{"formula": "PtAgCu₂Al₆", "sg": "P3m1, trigonal", "xc": "HSE03+SOC", "D(E) averaged from about 0.2 eV below to about 0.2 eV above EF [states/eV per atom]": 0.252}